Computed values

NiCoZrHf (110) (space group Amm2), slab thickness = 6.3 Å
functional: r²SCAN
surface energy σ: 1.97 J m⁻²

NiNb5, slab model of the (010) surface, ~13 Å slab cut parallel to {110} of the cubic parent structure, with V occupying the outermost Nb sites
functional: HISS+SOC
calculated electronic band gap: 0.00 eV

Bi2PoSe2 (space group R3m), sheet, 3 layers
functional: r2SCAN+D3(BJ)
mean nearest-neighbor separation: 3.005 angstrom
vertical height h between the lowest and highest atoms: 27.14 angstrom
average interlayer spacing: 10.00 angstrom

RuFrF6 (11-20) (space group R-3m), slab thickness = 12.2 Å
functional: HSE
magnetic moment per atom: 0.38 μ_B/atom

Ca6Pd5Ag (space group Cmmm), (010) surface, 7.4 Å film
functional: r²SCAN
remark: doubtful
D(E) averaged from about 0.2 eV below to about 0.2 eV above EF: 0.311 states/eV per atom

magnesium silicide (100) (space group P4/nmm), slab thickness = 10.3 Å
functional: WC
remark: doubtful: it includes the strain energy of another functional's geometry
surface energy σ: 0.87 J m⁻²

PoBiBr (space group P3m1), 2D sheet, 1L
functional: MS0
calculated electronic band gap: 1.42 eV

Zr4Hf2CN5 (space group Pmmm)
functional: r2SCAN+SOC
D(E) averaged from about 0.4 eV below to about 0.4 eV above EF: 0.300 states/eV per atom

ordered Cd0.5Zn0.5O (100) (space group Pna21), slab thickness = 14.7 Å
functional: GGA-PBEsol
EA: 5.31 eV

Sc2FeAg (space group P4/mmm), neutral Ag-on-Sc antisite, 32-atom cell, from the pure elements
functional: OFR2
remark: doubtful: it includes the strain energy of another functional's geometry
ΔEf: 1.33 eV

TlHgCsCl6 (space group P312)
functional: HSE
calculated electronic band gap: 3.36 eV

Cd3Gd (10-10) (space group P63/mmc), slab thickness = 11.4 Å
functional: PBEsol+SOC
E_vac − EF: 3.28 eV